Computed values

Within r2SCAN+rVV10, Mg-doped AlN in the planar-constrained layered hexagonal phase (18.8% cation substitution, compensating vacancies at 6.25% of N sites) (zero pressure, one Al₃₉Mg₉N₄₅ SQS) is found to have a mean Bader charge of Al of 2.51 e, a mean Bader charge of Mg of 1.69 e and a mean Bader charge of N of -2.51 e.
Within r2SCAN+rVV10, h-BN-like bulk Al₀.₆₇Sc₀.₃₃N (layers kept flat) with 4.17% cation-site Zn and 4.17% anion-site O substitution (zero pressure, one Al₃₀Sc₁₆Zn₂N₄₆O₂ SQS) is found to have a mean Bader charge of Al of 2.51 e, a mean Bader charge of Sc of 1.89 e, a mean Bader charge of Zn of 1.14 e, a mean Bader charge of N of -2.28 e and a mean Bader charge of O of -1.46 e.
polar orthorhombic (Pca21) Hf0.5Zr0.5O2 with Al on 6.25% of the cation sites, Ti on 3.12% of the cation sites and compensating vacancies on 1.56% of the O sites (stress-free, one quasi-random Zr15Hf14Al2TiO63 cell) was studied in r2SCAN+rVV10, where its mean Bader charge of Al equals 2.59 e, its mean Bader charge of Hf equals 2.73 e, its mean Bader charge of Zr equals 2.68 e, its mean Bader charge of Ti equals 2.35 e and its mean Bader charge of O equals -1.37 e.
Al,Ta co-doped antipolar orthorhombic Pbca ZrO₂ with 6.25% Al and 6.25% Ta on the cation sites (film constrained in plane to the (001) net of the polar phase, biaxially strained by -2%, own lowest-energy orientation, alloy modeled by one Zr₂₈Al₂Ta₂O₆₄ SQS) was studied in r2SCAN+rVV10, where its mean Bader charge of Al equals 2.59 e, its mean Bader charge of Zr equals 2.69 e, its mean Bader charge of Ta equals 3.03 e and its mean Bader charge of O equals -1.35 e.